| formula | system | functional | remark | metastable (−/0) level relative to the valence band maximum [eV] |
|---|---|---|---|---|
| baddeleyite-type hafnium oxide | (La<sub>Hf</sub> + Y<sub>Hf</sub>) complex | DFT-r2SCAN | the host may rearrange around La_Hf–Y_Hf(0) | 0.26 |